{"compound": "Cu3MoO3", "space_group": "P63/mcm, no. 193", "method": "the learned potential PET-MAD, at its own relaxed structure and not DFT's", "volume after relaxation with a machine learning potential [Å³/atom]": 11.91, "ML-potential energy of formation for structures optimised with the same potential [eV per atom]": -0.564, "ML-potential decomposition energy (negative if stable, all structures relaxed with the same potential) [meV atom⁻¹]": 620}
{"compound": "BiCu3SnS4", "space_group": "P1, no. 1", "method": "r²SCAN+rVV10", "E_f [eV per atom]": -0.35}
{"compound": "ScMoN2", "space_group": "P-4m2, no. 115", "method": "r2SCAN", "E_f [eV per atom]": -1.35}
{"compound": "TaMo2MnC2", "space_group": "Pc", "method": "r2SCAN", "calculated density [g/cm³]": 10.11, "cohesive energy [eV per atom]": 6.49, "DOS at E_F [per eV per atom]": 0.427}
{"compound": "Mn2Co4Si", "space_group": "R-3m, no. 166", "method": "r2SCAN", "remark": "the magnetic order is undecided", "total magnetic moment per atom [μB/atom]": 0.00}
{"compound": "Ca2Fe6O11", "space_group": "R-3m", "system": "(11-23) surface", "method": "r2SCAN", "remark": "may be polar", "E_surf [J m-2]": 1.01}
{"compound": "La6FeRu", "space_group": "P21/m, no. 11", "method": "r2SCAN", "E_f [eV per atom]": -0.05}
{"compound": "Ni3Cu3Te", "space_group": "P3, no. 143", "method": "r2SCAN", "E_f [eV per atom]": 0.07}